Computed values

When HfCl4 adsorbed on a full inhibitor layer of aniline (bound by aniline + OH* → C6H6N* + H2O; 4.6 per nm²), less one molecule per cell, on m-HfO2(-111) with surface hydroxyls present as bridging OH (2.3 nm⁻²) and terminal OH (2.3 nm⁻²) (1.31 nm² cell) is calculated with ωB97M-V//r²SCAN+rVV10 (remark: not checked against measurements), the molecular ΔE_ads (negative for binding) is -0.76 eV.
We ran transition-state theory on r²SCAN+rVV10 on MoF6 adsorbed on NH-terminated TiN(111) (a full NH monolayer on the sites of the next N layer) (0.93 nm² cell, gas at 10 Pa) (remark: not checked against measurements; crowded by its periodic images; the adsorbed molecule is an ion) and found that its log10 of the fractional coverage of physisorbed or chemisorbed intact molecules in equilibrium with the gas at 250 °C, not counting reactions is 0.0.
When the reaction [C2H3O2]* + CoCp(CO)2 → [C2H3O2]Co(C5H5)(CO)* + CO (CoCp(CO)2 = dicarbonyl(cyclopentadienyl)cobalt) at a full inhibitor layer of acetic acid (bound by AcOH → C2H3O2* + ½ H2; 6.7 per nm²) on bare Cu(111) (1.48 nm² cell, gas at 10 Pa) is calculated with transition-state theory on optB88-vdW//r²SCAN+rVV10 (remark: not checked against measurements; its electronic state is in doubt; with estimated vibrations), the Arrhenius activation energy of the reaction from the adsorbed state at 250 °C is 1.66 eV, the common logarithm of the forward reaction rate coefficient (per second, from the adsorbed state) at 250 °C is -3.4, the log10 kr (reverse reaction, kr in s⁻¹) at 250 °C is 10.9 and the log10 of the reactive sticking probability at 250 °C is -16.2.
We ran r²SCAN+rVV10 on the reaction Ru(EtCp)2 → C14H17Ru* + H* (by C-H scission; Ru(EtCp)2 = bis(ethylcyclopentadienyl)ruthenium) at a full inhibitor layer of (diethylamino)trimethylsilane (bound by SiMe3(NEt2) → SiC7H18N* + ½ H2; 1.9 per nm²), less one molecule per cell, on bare Ru(0001) (1.57 nm² cell) (remark: not checked against measurements; an unconfirmed saddle; the inhibitors move aside, over an unknown barrier) and found that its saddle-point energy relative to the isolated reactants is -1.56 eV, its activation barrier relative to the adsorbed state is 0.82 eV and its shift of the transition-state energy by the inhibitor, inhibited less uninhibited surface, each at its best site is 0.74 eV.
We ran r²SCAN+rVV10 on the reaction MoH2(C5H5)* + H2 → MoH3* + CpH on methylated amorphous SiO2 (a model of SiOCH), with 2.8 Si-CH3 and 1.4 OH per nm², carrying the product of O-H* + MoCp2H2 → O-MoH2(C5H5)* + CpH (1.45 nm² cell) (remark: not checked against measurements; one patch of a glass that a learned potential made; the slab may have a lower form) and found that its reaction energy to the fully separated products, referenced to the separated reactants is 2.92 eV.
When the reaction Hf(NMe2)4 → C8H23HfN4* + H* (by C-H scission, on the surface's metal atoms; Hf(NMe2)4 = tetrakis(dimethylamido)hafnium) at a full inhibitor layer of aniline (bound by aniline → C6H6N* + ½ H2; 3.5 per nm²), less one molecule per cell, on W(110) with a (2×1) overlayer of 0.5 ML O in threefold hollow sites (1.70 nm² cell) is calculated with rev-vdW-DF2//r²SCAN+rVV10 (remark: not checked against measurements; a product has no bond to the surface, and might desorb), the E(adsorbed products) − E(separated reactants) is -0.61 eV.